| compound | symmetry | method | result |
|---|---|---|---|
| LaPd4Pt2 | I4/mmm | r2SCAN | PDOS(E_F) of lanthanum 5d orbitals per eV per atom of La 0.21; PDOS(E_F) of lanthanum 4f orbitals per eV per atom of La 0.018; PDOS(E_F) of palladium 4d orbitals per eV per atom of Pd 0.45; PDOS(E_F) of platinum 5d orbitals per eV per atom of Pt 1.00 |
| AgCuSe | C2/m | r2SCAN | PDOS(E_F) of silver 4d orbitals per eV per atom of Ag 0.013; PDOS(E_F) of copper 3d orbitals per eV per atom of Cu 0.031; PDOS(E_F) of selenium 4p orbitals per eV per atom of Se 0.063 |
| CuPd6Ti5 | Immm | r2SCAN | PDOS(E_F) of titanium 3d orbitals per eV per atom of Ti 1.17; PDOS(E_F) of palladium 4d orbitals per eV per atom of Pd 0.27; PDOS(E_F) of copper 3d orbitals per eV per atom of Cu 0.13 |
| Cs2Bi3 | Fmmm | r2SCAN+rVV10 | PDOS(E_F) of bismuth 6s orbitals per eV per atom of Bi 0.00; PDOS(E_F) of bismuth 6p orbitals per eV per atom of Bi 0.076 |
| SrLaAl | P63/mmc | r2SCAN | PDOS(E_F) of strontium 4d orbitals per eV per atom of Sr 0.12; PDOS(E_F) of lanthanum 5d orbitals per eV per atom of La 0.32; PDOS(E_F) of lanthanum 4f orbitals per eV per atom of La 0.028; PDOS(E_F) of aluminum 3p orbitals per eV per atom of Al 0.17 |
| CrLaN4Zr2 | Cmcm | r2SCAN | PDOS(E_F) of lanthanum 5d orbitals per eV per atom of La 0.16; PDOS(E_F) of lanthanum 4f orbitals per eV per atom of La 0.082; PDOS(E_F) of chromium 3d orbitals per eV per atom of Cr 0.65; PDOS(E_F) of zirconium 4d orbitals per eV per atom of Zr 0.35; PDOS(E_F) of nitrogen 2p orbitals per eV per atom of N 0.080 |
| Y8As3PTe4 | R-3m | r2SCAN+rVV10 | PDOS(E_F) of yttrium 4d orbitals per eV per atom of Y 0.67; PDOS(E_F) of arsenic 4s orbitals per eV per atom of As 0.004; PDOS(E_F) of arsenic 4p orbitals per eV per atom of As 0.073; PDOS(E_F) of phosphorus 3p orbitals per eV per atom of P 0.062; PDOS(E_F) of tellurium 5s orbitals per eV per atom of Te 0.005; PDOS(E_F) of tellurium 5p orbitals per eV per atom of Te 0.091 |
| Mg5In2Sn2 | C2/m | r2SCAN | PDOS(E_F) of indium 5s orbitals per eV per atom of In 0.12; PDOS(E_F) of indium 5p orbitals per eV per atom of In 0.48; PDOS(E_F) of tin 5s orbitals per eV per atom of Sn 0.049; PDOS(E_F) of tin 5p orbitals per eV per atom of Sn 0.43 |